Task: estimate the HSE06 + SOC result for the MgTe₀.₄₃₇₅S₀.₅₆₂₅/CdSe heterojunction, pseudomorphic on ZnTe(001).
Answer: electron barrier from the first layer into the second -1.512 eV, hole barrier from the first layer into the second -0.034 eV, theoretical first layer's gap 2.927 eV and theoretical second layer's gap 1.381 eV

Task: estimate the HSE06 + SOC result for the Ga₀.₂₅Al₀.₇₅As/AlAs heterojunction, pseudomorphic on Al₀.₃₇₅Ga₀.₆₂₅As(001).
Answer: electron barrier from the first layer into the second -0.141 eV, hole barrier from the first layer into the second 0.152 eV, theoretical first layer's gap 1.969 eV and theoretical second layer's gap 1.979 eV

Q: What does HSE06 + SOC give for GaAs0.9375Sb0.0625/Al0.75Ga0.25As on GaAs(001)?
A: The electron barrier from the first layer into the second is 0.277 eV, the hole barrier from the first layer into the second is 0.551 eV, the theoretical first layer's gap is 1.133 eV and the theoretical second layer's gap is 1.961 eV.

Task: estimate the HSE06 + SOC result for the GaAs/AlAs heterojunction, pseudomorphic on Al₀.₅Ga₀.₅As(001).
Answer: electron barrier from the first layer into the second 0.100 eV, hole barrier from the first layer into the second 0.594 eV, theoretical first layer's gap 1.288 eV and theoretical second layer's gap 1.982 eV
In the lab, the interface of AlAs with GaAs shows a valence band offset of 550 meV (GaAs's edge is the higher, approximate value). In the lab, the interface of GaAs with AlAs shows a conduction band offset of 0.29 eV (AlAs's edge is the higher, 300 K).

Q: What does a dielectric-dependent hybrid + SOC give for the β-Al₀.₅In₀.₂₅Ga₁.₂₅O₃/β-Ga₂O₃ heterojunction, pseudomorphic on β-Al₀.₅Ga₁.₅O₃(010)?
A: The electron barrier from the first layer into the second is -0.211 eV, the theoretical first layer's gap is 5.213 eV and the theoretical second layer's gap is 5.159 eV.

Task: estimate the HSE06 + SOC result for the In₀.₉₃₇₅Ga₀.₀₆₂₅As₀.₁₂₅P₀.₅Sb₀.₃₇₅/Ga₀.₆₂₅Al₀.₃₇₅Sb heterojunction, pseudomorphic on InAs(001).
Answer: electron barrier from the first layer into the second 0.813 eV, hole barrier from the first layer into the second -0.280 eV, theoretical first layer's gap 0.531 eV and theoretical second layer's gap 1.064 eV

Task: estimate the HSE06 + SOC result for the Si₀.₅₃₁₂₅Ge₀.₄₀₆₂₅Sn₀.₀₆₂₅/Si heterojunction, pseudomorphic on Si(001).
Answer: electron barrier from the first layer into the second -0.127 eV, hole barrier from the first layer into the second 0.631 eV, theoretical first layer's gap 0.619 eV and theoretical second layer's gap 1.123 eV

Q: What does a dielectric-dependent hybrid + SOC give for the β-Ga1.25Al0.75O3/β-Ga1.75Al0.25O3 heterojunction, pseudomorphic on β-Ga1.75Al0.25O3(010)?
A: The electron barrier from the first layer into the second is -0.535 eV, the theoretical first layer's gap is 5.848 eV and the theoretical second layer's gap is 5.310 eV.

Task: estimate the HSE06 + SOC result for the InP₀.₃₇₅As₀.₆₂₅/InP heterojunction, pseudomorphic on InP(001).
Answer: electron barrier from the first layer into the second 0.294 eV, hole barrier from the first layer into the second 0.394 eV, theoretical first layer's gap 0.697 eV and theoretical second layer's gap 1.384 eV

Q: What does a dielectric-dependent hybrid + SOC give for the Ba₀.₅Sr₀.₅Hf₀.₂₅Ti₀.₇₅O₃/NaNbO₃ heterojunction, pseudomorphic on NaNbO₃(001) (remark: this method failed a lab check: barrier for electrons)?
A: The electron barrier from the first layer into the second is -0.294 eV.

Q: What does HSE06 + SOC give for the Al₀.₈₇₅In₀.₁₂₅P/Al₀.₃₇₅Ga₀.₆₂₅As₀.₅₆₂₅P₀.₄₃₇₅ heterojunction, pseudomorphic on GaP(001)?
A: The electron barrier from the first layer into the second is 0.351 eV, the hole barrier from the first layer into the second is -0.653 eV, the theoretical first layer's gap is 2.093 eV and the theoretical second layer's gap is 1.791 eV.

Task: estimate the HSE06 + SOC result for the Ga₀.₅₆₂₅In₀.₄₃₇₅P/Al₀.₂₅In₀.₇₅P heterojunction, pseudomorphic on In₀.₇₅Ga₀.₂₅P(001).
Answer: electron barrier from the first layer into the second 0.070 eV, hole barrier from the first layer into the second 0.245 eV, theoretical first layer's gap 1.652 eV and theoretical second layer's gap 1.966 eV

Task: estimate the a dielectric-dependent hybrid + SOC result for BaTiO3/PbTiO3 on LaAl0.75In0.25O3(001) (remark: this method failed a lab check: barrier for electrons).
Answer: electron barrier from the first layer into the second 0.064 eV

Q: What does HSE06 + SOC give for the Ga₀.₉₃₇₅Al₀.₀₆₂₅N/Ga₀.₂₅Al₀.₇₅N heterojunction, pseudomorphic on Al₀.₅₆₂₅Ga₀.₄₃₇₅N(0001)?
A: The electron barrier from the first layer into the second is 0.857 eV, the theoretical first layer's gap is 3.422 eV and the theoretical second layer's gap is 4.826 eV.

Task: estimate the HSE06 + SOC result for the GaSb/In₀.₀₆₂₅Al₀.₆₂₅Ga₀.₃₁₂₅Sb heterojunction, pseudomorphic on GaSb(001).
Answer: electron barrier from the first layer into the second 0.438 eV, hole barrier from the first layer into the second 0.248 eV, theoretical first layer's gap 0.589 eV and theoretical second layer's gap 1.276 eV

Q: What does HSE06 + SOC give for the Cd₀.₀₆₂₅Zn₀.₉₃₇₅Se/Mg₀.₉₃₇₅Hg₀.₀₆₂₅S heterojunction, pseudomorphic on ZnS₀.₅Se₀.₅(001)?
A: The electron barrier from the first layer into the second is 0.111 eV, the hole barrier from the first layer into the second is 1.423 eV, the theoretical first layer's gap is 2.227 eV and the theoretical second layer's gap is 3.761 eV.